Simulation summary

r²SCAN+rVV10 on rescaled PBEsol geometries gives cleavage through a sheet of Bi on Co sites in the (0001) plane of Co (P63/mmc) (4.78 Bi per nm² or 1 per 4 primitive cells of the plane, neutral cell, cut between atomic planes 1.98 Å apart) (remark: the same calculation in PBEsol missed its lab check) a change in the relaxed work of separation per Bi atom (its segregation energy from the crystal to the new surface, negative if it embrittles) of -4.19 eV and a relative change in the relaxed work of separation (from the pure crystal's) of -62.7 %.